Calculated properties

We ran r2SCAN meta-GGA on monoclinic Th4Ge3N2 (C2/m) and found that its enthalpy of formation is -1.24 eV per atom.
We ran HSE06 hybrid DFT on monoclinic Na2Te2O5 (C2/c) and found that its calculated smallest direct gap is 4.11 eV and its calculated band gap with SOC is 4.05 eV.